We ran rev-vdW-DF2 on CH3CHCH2(ads) → CH3CHCH(ads) + H(ads) on the Ru(0001) surface (remark: this method missed its lab check) and found that its activation energy from the adsorbed reactant is 0.24 eV and its apparent activation energy relative to the gas-phase reactant is -1.21 eV.
When the decomposition CH3F* → CH3* + F* over Si-terminated PtSi(011), indexed with b < a < c is calculated with rev-vdW-DF2 (remark: this method missed its lab check), the activation energy from the adsorbed reactant is 0.35 eV and the apparent activation energy relative to the gas-phase reactant is 0.14 eV.
We ran RPBE//rev-vdW-DF2 on SiH2I2(ads) → SiH2I(ads) + I(ads) on Si-terminated NbSi2(10-12) (remark: an adsorbate has partly split; it probably has a faster way to split) and found that its activation energy from the adsorbed reactant is 0.06 eV.
We ran rev-vdW-DF2 on the reaction CO* → C* + O* on Si-terminated hexagonal MoSi2(10-11) (remark: this method missed its lab check) and found that its activation energy from the adsorbed reactant is 1.09 eV and its apparent activation energy relative to the gas-phase reactant is -0.30 eV.
When CO(ads) → C(ads) + O(ads) on Ir(111) is calculated with RPBE//rev-vdW-DF2, the activation energy from the adsorbed reactant is 3.49 eV and the apparent activation energy relative to the gas-phase reactant is 1.69 eV.
We ran r²SCAN+rVV10//rev-vdW-DF2 on the reaction Rh(cod)(Cp)* → Rh(Cp)* + cod* on Rh(211) (cod: 1,5-cyclooctadiene) (remark: the same calculation in rev-vdW-DF2 missed its lab check; DFT didn't follow the whole path; the slab's lower magnetic state isn't used) and found that its activation energy from the adsorbed reactant is 0.47 eV and its apparent activation energy relative to the gas-phase reactant is -3.29 eV.
When the reaction Mo(NH3)F6* → Mo(NH3)F5* + F* on Mo/N-terminated β-Mo2N(001) is calculated with r²SCAN+rVV10//rev-vdW-DF2 (remark: the same calculation in rev-vdW-DF2 missed its lab check; may include the slab's own magnetism; the program warned about an electronic state), the activation energy from the adsorbed reactant is 0.21 eV.
We ran r²SCAN+rVV10//rev-vdW-DF2 on the surface reaction PH2_ads → PH_ads + H_ads on NiSi(111), Ni/Si termination (remark: the same calculation in rev-vdW-DF2 missed its lab check; the surface itself rearranges) and found that its activation energy from the adsorbed reactant is 0.23 eV.
When the dissociation step *Ti(NH2)I → *TiI + *NH2 on the (100) facet of TiN terminated by both N and Ti is calculated with r²SCAN+rVV10//rev-vdW-DF2 (remark: the same calculation in rev-vdW-DF2 missed its lab check), the activation energy from the adsorbed reactant is 1.86 eV.
When the reaction WO(Cp)* → WO* + (Cp)* on W(110) is calculated with optB88-vdW//rev-vdW-DF2 (remark: the same calculation in rev-vdW-DF2 missed its lab check), the activation energy from the adsorbed reactant is 1.03 eV.
We ran optB88-vdW//rev-vdW-DF2 on CHCHCHCCH(ads) → CHCHCH(ads) + CHC(ads) on RuAl(100) with Al termination (remark: the same calculation in rev-vdW-DF2 missed its lab check) and found that its activation energy from the adsorbed reactant is 1.42 eV.
When CH2NH2* → CH2* + NH2* on the N-terminated ε-TaN(10-11) surface is calculated with r²SCAN+rVV10//rev-vdW-DF2 (remark: the same calculation in rev-vdW-DF2 missed its lab check), the activation energy from the adsorbed reactant is 1.07 eV.
We ran rev-vdW-DF2 on SiHOH(ads) → SiOH(ads) + H(ads) on the Mo(321) surface (remark: this method missed its lab check) and found that its activation energy from the adsorbed reactant is 0.03 eV.
We ran RPBE//rev-vdW-DF2 on the reaction AlH2(CH2CHCH2)* → AlH2* + CH2CHCH2* on Al/Co-terminated CoAl(110) and found that its activation energy from the adsorbed reactant is 1.03 eV and its apparent activation energy relative to the gas-phase reactant is -1.75 eV.
We ran r²SCAN+rVV10//rev-vdW-DF2 on CCCHCHCHO(ads) → CCCHCCHO(ads) + H(ads) on the Cu(111) surface (remark: the same calculation in rev-vdW-DF2 missed its lab check) and found that its activation energy from the adsorbed reactant is 0.99 eV.
When AlBrI2(ads) → AlI2(ads) + Br(ads) on Al-terminated Al3Ta(110) is calculated with r²SCAN+rVV10//rev-vdW-DF2 (remark: the same calculation in rev-vdW-DF2 missed its lab check), the activation energy from the adsorbed reactant is 0.43 eV and the apparent activation energy relative to the gas-phase reactant is -2.26 eV.
We ran rev-vdW-DF2 on the dissociation step *AlH(CH3)Cl → *AlHCl + *CH3 on the (111) facet of Al3Sc terminated by both Al and Sc (remark: this method missed its lab check) and found that its activation energy from the adsorbed reactant is 0.70 eV and its apparent activation energy relative to the gas-phase reactant is -1.01 eV.
When the reaction Sc(CH3NC(CH3)NCH2)(Me-amd)2* → Sc(Me-amd)2* + CH3NC(CH3)NCH2* on Sc/Si-terminated ScSi(010) (axes c < a < b) (Me-amd: N,N'-dimethylacetamidinate) is calculated with optB88-vdW//rev-vdW-DF2 (remark: the same calculation in rev-vdW-DF2 missed its lab check; the program warned about an electronic state), the activation energy from the adsorbed reactant is 0.73 eV.
When the reaction Al(CH3)2* → Al(CH3)* + CH3* on Ni(111) is calculated with RPBE//rev-vdW-DF2, the activation energy from the adsorbed reactant is 0.05 eV.
When the reaction dmap* → CH3N(CH3)CH2C(CH3)O* + H* on Al/Ni-terminated NiAl(110) (dmap: 1-dimethylamino-2-propoxide) is calculated with rev-vdW-DF2 (remark: this method missed its lab check), the activation energy from the adsorbed reactant is 1.20 eV.
When AlCl3(ads) → AlCl2(ads) + Cl(ads) on Al-terminated Al3Ti(110) is calculated with optB88-vdW//rev-vdW-DF2 (remark: the same calculation in rev-vdW-DF2 missed its lab check), the activation energy from the adsorbed reactant is 0.26 eV and the apparent activation energy relative to the gas-phase reactant is -1.79 eV.
We ran RPBE//rev-vdW-DF2 on the cyclo[CH(SiI)CHCHCHCH](a) → cyclo[CH(Si)CHCHCHCH](a) + I(a) step on a NiSi2(111) slab with Si termination and found that its activation energy from the adsorbed reactant is 0.17 eV.
When H atom transfer from adsorbed SiH2N(CH3)2 to the Si-terminated C54-TiSi2(111) surface, leaving SiHN(CH3)2* is calculated with rev-vdW-DF2 (remark: this method missed its lab check), the activation energy from the adsorbed reactant is 0.70 eV.
When CHC(a) → CH(a) + C(a) on a tetragonal WSi2(112) slab terminated by Si is calculated with r²SCAN+rVV10//rev-vdW-DF2 (remark: the same calculation in rev-vdW-DF2 missed its lab check; a much lower path may exist), the activation energy from the adsorbed reactant is 2.23 eV.
We ran r²SCAN+rVV10//rev-vdW-DF2 on the loss of SiH from cyclo[CH(SiH)CHCHCHCH](a) to give Cp(a) + SiH(a) on δ-phase Ni2Si (Ni-terminated (100) surface, cell edges b < a < c) (remark: the same calculation in rev-vdW-DF2 missed its lab check) and found that its activation energy from the adsorbed reactant is 0.66 eV.
We ran RPBE//rev-vdW-DF2 on the surface reaction CH2CNHCH2_ads → CH2CNHCH_ads + H_ads on CoSi(100), Co/Si termination and found that its activation energy from the adsorbed reactant is 0.53 eV.
We ran r²SCAN+rVV10//rev-vdW-DF2 on the reaction TiCpCl2* → TiCl2* + (Cp)* on Al-terminated γ-TiAl(110) (remark: the same calculation in rev-vdW-DF2 missed its lab check; the energy of spin polarization is rev-vdW-DF2's; the slab's lower magnetic state isn't used) and found that its activation energy from the adsorbed reactant is 1.50 eV.